## an O vacancy holding one H in amorphous In-Ga-Zn oxide (In:Ga:Zn = 1:1:4), 18 sampled sites that can trap electrons, Fermi level at the conduction band minimum
HISS results
remark: a learned potential made the glass; not checked against measurements
proportion of sites with equilibrium charge state +1: 100 %

## unsupported slab model of β-Ga2O3(-201) built from 6 cation layers of the C2/m crystal, indexed on a 12.2 × 3.0 × 5.8 Å cell, 2×1 cell, with 1 × (3 O replaced by 2 N) on each face per 45 Å² cell
r2SCAN+rVV10 results
remark: not checked against measurements
bond length averaged over cation layer 1 as counted from each of the two surfaces: 1.922 Å
bond length averaged over cation layer 2 as counted from each of the two surfaces: 1.894 Å
bond length averaged over cation layer 3 as counted from each of the two surfaces: 1.935 Å

## gas-phase dissociative ionization e⁻ + GaH(OiPr) → GaH⁺ + OiPr + 2 e⁻
r2SCAN-D4//ωB97X-D3(BJ) results
remark: not checked against measurements
thermodynamic energy threshold E_thr at 0 K: 10.83 eV

## N vacancy near the Si3N4/GaN interface, polar faces of GaN, 3.3-Å depth in GaN relative to interface 2, (000-1) (N-polar) GaN face adjoining Si3N4, bonded to 4 Ga atoms
TASK results
remark: one site in one model; a metastable level in HSE06; the same calculation in HSE06 missed its lab check
+3/+2 CTL relative to the GaN VBM: 0.18 eV
+2/+1 CTL relative to the GaN VBM: 0.07 eV

## α-aluminium oxide (R-3c, no. 167), chlorine interstitial defect (Cl_i)
G0W0@r2SCAN + r2SCAN relaxation energies results
remark: a lower state may be missing; the guest may have taken a host atom's site; an unsure finite-size correction; the host's gap may be too narrow; the carriers probably lie mostly on the host's atoms; not converged with the cell's size; not checked against measurements
charge-state transition level (+3/+1) referenced to the VBM: 2.21 eV

## product complex of the gas-phase protolysis Ir(acac)(CO)2 + N2H4 → Ir(NH2NH)(CO)2 + Hacac, singlet; Hacac: acetylacetone (enol), acac: acetylacetonate
ωB97M-V//ωB97X-D3(BJ) results
remark: not checked against measurements
298 K enthalpy referenced to the isolated reactants: 37.0 kJ mol⁻¹

## a shorted capacitor of wurtzite AlN (0001) between CoSi2(110) electrodes, 8 cation planes thick, fluorite-type CoSi2 strained to fit the film, abrupt single-domain model, at the interface that the polarization points away from
r2SCAN+rVV10 results
remark: not checked against measurements
interfacial separation (outermost film cations to first electrode plane): 2.39 Å
interface-plane rumpling on the electrode side: 0.13 Å
net Bader charge on the half of the electrode adjacent to the interface: 6.00 e/nm²
average Bader charge of the film's outermost N atoms: -2.30 e
largest outward offset of the film's N from its terminal cation layer: 0.73 Å

## gaseous SnMe2(NMe2), name: (dimethylamido)dimethyltin
binary-encounter-Bethe (BEB) theory on Hartree-Fock orbitals with an ωB97M-V threshold results
remark: not checked against measurements
σ_ion (total, electron impact, 50 eV): 17.3 Å²
σ_ion (total, electron impact, 70 eV): 18.0 Å²
σ_ion (total, electron impact, 100 eV): 17.3 Å²
σ_ion (total, electron impact, 200 eV): 13.4 Å²
σ_ion (total, electron impact, 500 eV): 7.71 Å²
σ_ion (total, electron impact, 1000 eV): 4.63 Å²

## gas-phase dissociation InMe(nPr) → In(nPr) + CH3
CCSD(T)//ωB97X-D3(BJ) results
remark: not checked against measurements
energy required to break the bond at T = 0 K: 1.10 eV

## nickel monoaluminide (Pm-3m, no. 221), N bound to the Al vacancy, 2 Ni and 3 Al around N, after a single Ni atom has migrated from its regular site to one normally occupied by Al
r2SCAN+rVV10 on rescaled r2SCAN geometries results
remark: not checked against measurements; the lone vacancy reconstructs, with one Ni atom moved from its own site to a site of Al
E_b of interstitial N to the vacancy (no ZPE, E_b > 0 for attraction): 1.19 eV
N–vacancy binding energy (relative to interstitial N, positive for attraction, with r2SCAN ZPE correction): 1.19 eV

## baddeleyite-type hafnium dioxide, hafnium monovacancy (V_Hf), spin-polarized, total moment 1 μB at charge state -1 and 0 μB at charge state -2, not the lowest-energy structure but a metastable one at charge state -1
HISS results
remark: one charge is never the lowest (negative U); such values missed their lab check
lattice relaxation energy in charge state -1, starting from the relaxed structure of charge state -2: 1.67 eV
electron–phonon coupling strength (Huang–Rhys factor) in charge state -1, from the geometry of charge state -2: 48
effective harmonic phonon energy of the q = -1 potential energy curve in the -1/-2 configuration coordinate diagram: 31 meV
lattice relaxation energy in charge state -2, starting from the relaxed structure of charge state -1: 1.72 eV
electron–phonon coupling strength (Huang–Rhys factor) in charge state -2, from the geometry of charge state -1: 49
effective harmonic phonon energy of the q = -2 potential energy curve in the -1/-2 configuration coordinate diagram: 32 meV

## Cu native-oxide surrogate, Cu2O(100) with 5.6 bridging OH per square nanometer, reaction AcOH → OAc* + H* (by O-H scission; AcOH = acetic acid), A = 1.43 nm² per cell
r2SCAN+rVV10 results
d_TS(H–O) of the bond formed in the reaction: 1.40 Å
d_TS(O–Cu) of the bond formed in the reaction: 2.06 Å
d_TS(O–H) of the bond cleaved in the reaction: 1.07 Å
lower bound for the imaginary normal-mode frequency of the first-order saddle point: 73 cm-1

## InGaZnO4 in a low-density amorphous state at 5.53 g/cm³, Ga atom (bonded to 4 O at 1.80 to 1.87 Å), quenched, defect-free, sample ID 3
LAK on r2SCAN geometries results
remark: such values missed their lab check; a learned potential made the glass
⁷¹Ga QCC (C_Q): 13.8 MHz

## Co(cyclo[CCHCHCHCH])Cp adsorbed on Co(0001)
rev-vdW-DF2 results
adsorbate net charge from Bader charge analysis: -0.47 e
adsorption-induced work function change at a coverage of one adsorbate per 1.33 nm²: -0.97 eV
top harmonic vibrational frequency of the adsorbed species: 3152 cm-1

## H2O + Si(OH)3(OHfF3) reaction yielding Si(OH)4 + HfF3(OH) in water, in pure water, 1 M undissociated molecules, continuum solvation only
LC-ωPBE-D3(BJ)/SMD//B3LYP-D4 results
remark: checked against only a few measurements
Gibbs free energy change for the reaction at 25 °C: 6.4 kJ mol⁻¹

## the 180° domain wall on (010) in polar orthorhombic (Pca21) ZrO2, with the tetragonal pattern reversed and the polar layers in register, which is locally Pbca, strained across the polar axis by 0% along a and +1.5% along b
HSE06 on r2SCAN+rVV10 geometries results
remark: not checked against measurements
domain wall energy: 12.9 mJ/m²
energy barrier for collective wall migration by one step (O remains in its cation tetrahedron): 451.9 mJ/m²